With rev-vdW-DF2, we obtain for the reaction Rh(CH2CHCH2)3* → Rh(CH2CHCH2)2* + CH2CHCH2* on Rh(211) precovered with 7.3 CO per nm² (1.78 nm² cell) (remark: this method missed its lab check on clean surfaces' barriers; an adsorbed state may be short-lived) an activation energy (Ea) relative to the adsorbed reactant state of 0.01 eV. With r2SCAN+rVV10//rev-vdW-DF2, we obtain for SiI₂(a) → SiI(a) + I(a) on CoSi₂(110)-Co/Si (remark: the same calculation in rev-vdW-DF2 missed its lab check; an adsorbate has partly split) an activation energy (Ea) relative to the adsorbed reactant state of 0.16 eV. Calculations on the reaction Al(N(CH3)2)Cl* → AlCl* + N(CH3)2* on Al-terminated Ni2Al3(10-11) with rev-vdW-DF2 (remark: this method missed its lab check) yield an activation energy (Ea) relative to the adsorbed reactant state of 0.81 eV. Calculations on the reaction CH3OH* → CH3* + OH* on Mo(110) precovered with 1.7 C6H6 per nm² (1.75 nm² cell) with optB88-vdW//rev-vdW-DF2 (remark: the same calculation in rev-vdW-DF2 missed its lab check on clean surfaces' barriers; the program warned about an electronic state) yield an activation energy (Ea) relative to the adsorbed reactant state of 0.92 eV and a reverse barrier height, Eb,rev, from products at infinite separation on the surface of 2.71 eV.